Simulation summary

Crystal; Space group; Case; Method; Result
tetragonal sodium zinc oxide (Na2Zn2O3); P43212, tetragonal; temperature: 100; Boltzmann equation in r2SCAN; "r2SCAN BTE lattice thermal conductivity at 100 K, averaged over x, y and z 14.12 W/(m·K); κ_lat along the lowest-conductivity axis (T = 100 K, BTE, r²SCAN) 13.51 W/(m·K); lattice thermal conductivity anisotropy ratio κ_max/κ_min at 100 K (BTE, r2SCAN) 1.07; average relative linewidth ⟨Γ/ω⟩ at 100 K from the r2SCAN phonon Boltzmann equation 0.60 %"
orthorhombic copper gold sulfide (CuAuS); Cmcm, orthorhombic; temperature: 100; Boltzmann equation in r2SCAN; "r2SCAN BTE lattice thermal conductivity at 100 K, averaged over x, y and z 10.32 W/(m·K); κ_lat along the lowest-conductivity axis (T = 100 K, BTE, r²SCAN) 5.75 W/(m·K); lattice thermal conductivity anisotropy ratio κ_max/κ_min at 100 K (BTE, r2SCAN) 2.46; average relative linewidth ⟨Γ/ω⟩ at 100 K from the r2SCAN phonon Boltzmann equation 0.77 %; r2SCAN BTE coherent share of κ_lat at 100 K 0.37 %"
Ge2Te3; P1; temperature: 100; Boltzmann equation in r2SCAN+D4; "r2SCAN BTE lattice thermal conductivity at 100 K, averaged over x, y and z 1.32 W/(m·K); κ_lat along the lowest-conductivity axis (T = 100 K, BTE, r²SCAN) 0.74 W/(m·K); lattice thermal conductivity anisotropy ratio κ_max/κ_min at 100 K (BTE, r2SCAN) 2.42; average relative linewidth ⟨Γ/ω⟩ at 100 K from the r2SCAN phonon Boltzmann equation 0.50 %; r2SCAN BTE coherent share of κ_lat at 100 K 2.00 %"
orthorhombic Ag2SnTe2Se; Cmc21, orthorhombic; temperature: 100; Boltzmann equation in r2SCAN; "r2SCAN BTE lattice thermal conductivity at 100 K, averaged over x, y and z 2.26 W/(m·K); κ_lat along the lowest-conductivity axis (T = 100 K, BTE, r²SCAN) 2.12 W/(m·K); lattice thermal conductivity anisotropy ratio κ_max/κ_min at 100 K (BTE, r2SCAN) 1.19; average relative linewidth ⟨Γ/ω⟩ at 100 K from the r2SCAN phonon Boltzmann equation 2.07 %; r2SCAN BTE coherent share of κ_lat at 100 K 2.19 %"